The reaction Mo(PhEt)2 → C16H19Mo* + H* (by C-H scission; Mo(PhEt)2 = bis(ethylbenzene)molybdenum) at a full inhibitor layer of ethanol (bound by EtOH → C2H5O* + ½ H2; 6.7 per nm²), less one molecule per cell, on W(110) (clean surface) (A = 1.48 nm² per cell) was studied in r2SCAN+rVV10 (remark: an unconfirmed saddle; the inhibitors move aside, over an unknown barrier; the reference layer relaxed to a lower form), where its reacting C···H separation at the transition state equals 1.55 Å, its reacting H···W separation at the transition state equals 2.06 Å and its reacting C···W separation at the transition state equals 2.50 Å.